{"compound": "GdInO3(10-10) (P6_3cm) grown on ScN(100) (Fm-3m)", "method": "r2SCAN+rVV10 with HSE06 band edges", "remark": "4f levels left out", "valence offset (film less substrate) [eV]": -2.35, "conduction offset (film less substrate) [eV]": 0.272}
{"compound": "amorphous Sr0.6Y0.4O1.2 on GaN", "method": "r2SCAN with hybrid band edges", "remark": "a learned potential made the glass", "hole barrier [eV]": 0.488}
{"compound": "LaTiN2", "space_group": "Pmmn", "method": "r2SCAN meta-GGA", "work of adhesion to Cu(111) by r2SCAN [J/m²]": 1.72, "energy of the interface with Cu(111) by r2SCAN [J/m²]": 1.05, "wetting ratio with Cu(111) by r2SCAN": 0.55}
{"compound": "P42/mnm GeO2(110) on R-3m SrCN2(01-12), fit 2", "method": "r2SCAN+rVV10 with HSE06 band edges", "valence offset (film less substrate) [eV]": -1.48, "conduction offset (film less substrate) [eV]": -2.14}
{"compound": "Cu3VS4(110) (P-43m) on a TeO3(01-12) (R-3c) substrate", "method": "r2SCAN+rVV10", "work of separation [J/m²]": 1.34, "shortest distance across [Å]": 1.62, "interface dipole [eV]": -3.69}
{"compound": "LiF(100) (Fm-3m) on a MgCN2(11-20) (R-3m) substrate", "method": "r2SCAN+rVV10", "work of separation [J/m²]": 0.547, "shortest distance across [Å]": 2.04, "interface dipole [eV]": -0.841}
{"compound": "TlBiTe2(01-12) (R-3m) on a MgB4(001) (Pnma) substrate, lattice match 3", "method": "r2SCAN+rVV10", "work of separation [J/m²]": 1.33, "shortest distance across [Å]": 2.39, "interface dipole [eV]": 0.431}
{"compound": "bilayer with GaS on top of Bi2Te2Se", "method": "r2SCAN+rVV10", "binding energy [meV/Å²]": 12.9, "spacing [Å]": 3.52, "interface dipole [eV]": -0.0368}
{"compound": "Au(001)/LiGaO2(010)", "method": "r2SCAN+rVV10", "spacing [Å]": 2.14}
{"compound": "P6/mmm CoSn(20-21) on I4/m Zr5Te4(110)", "method": "r2SCAN+rVV10", "work of separation [J/m²]": 1.24, "shortest distance across [Å]": 2.43, "contact potential [eV]": 1.12}
{"compound": "AlP(110) (F-43m) on a KNdS2(10-11) (R-3m) substrate, lattice match 3", "method": "r2SCAN+rVV10", "work of separation [J/m²]": 0.534, "shortest distance across [Å]": 2.31, "interface dipole [eV]": 2.04}
{"compound": "HfCuGeAs", "space_group": "P4/nmm", "system": "(113) surface", "method": "r2SCAN meta-GGA", "work function [eV]": 4.61}
{"compound": "TiIr3(110) (Pm-3m) on a Ca3SnO(110) (Pm-3m) substrate", "method": "r2SCAN+rVV10", "remark": "this method failed a lab check: work of separation", "work of separation [J/m²]": 2.48}
{"compound": "P-4m2 AlInP2(001) [zincblende (100)] on Pnnm FeP2(101)", "method": "r2SCAN+rVV10 with HSE06 band edges", "valence offset (film less substrate) [eV]": -0.519, "conduction offset (film less substrate) [eV]": 0.0536}
{"compound": "BaHBr(001) (P4/nmm) on a Lu2O3(100) (Ia-3) substrate", "method": "r2SCAN+rVV10", "work of separation [J/m²]": 0.797, "shortest distance across [Å]": 2.45, "interface dipole [eV]": -0.304}
{"compound": "Mg2Ge(110) (Fm-3m) grown on Li2S(110) (Fm-3m), lattice match 3", "method": "r2SCAN+rVV10 with HSE06 band edges", "valence offset (film less substrate) [eV]": 2.59, "conduction offset (film less substrate) [eV]": -1.31}